DFT results

According to r2SCAN meta-GGA, tetragonal STO (I4/mcm) has a distance to the next valence band of 0.00 eV. At the r2SCAN meta-GGA level, NaCaYH6 (P-6) shows a distance to the next valence band of 0.12 eV. At the r2SCAN meta-GGA level, CeZr7O16 (P1) shows a distance to the next valence band of 0.12 eV. According to r2SCAN+rVV10, SrAs (P-62m) has a distance to the next valence band of 0.00 eV. According to r2SCAN+rVV10, C<sub>12</sub>H<sub>14</sub>B<sub>2</sub>F<sub>8</sub>N<sub>2</sub> (P2<sub>1</sub>/c) has a distance to the next valence band of 0.00 eV. At the r2SCAN+rVV10 level, TlInCl<sub>4</sub> (I4<sub>1</sub>/amd) shows a distance to the next valence band of 0.00 eV. According to r2SCAN meta-GGA, Dy<sub>2</sub>Se<sub>3</sub> (dysprosium(III) selenide) (Pnma) has a distance to the next valence band of 0.23 eV. At the r2SCAN meta-GGA level, CaBi<sub>6</sub>O<sub>4</sub>(PO<sub>4</sub>)<sub>4</sub> (P-1) shows a distance to the next valence band of 0.01 eV. At the r2SCAN+rVV10 level, CsAg<sub>2</sub>SbCl<sub>6</sub> (R3) shows a distance to the next valence band of 0.00 eV. At the r2SCAN+rVV10 level, NaSnN (P6<sub>3</sub>mc) shows a distance to the next valence band of 0.28 eV. At the r2SCAN meta-GGA level, Na3GaS3 (P21/c) shows a distance to the next valence band of 0.00 eV. According to r2SCAN+rVV10, Cs3TmY2S6 (C2/m) has a distance to the next valence band of 0.00 eV.